DFT results

PET-OMat-S (machine-learned potential) predicts that CoMnNi6 (space group P4/mmm) (-3% uniaxial deformation along [110]) has an atomic volume of 10.9 Å³/atom.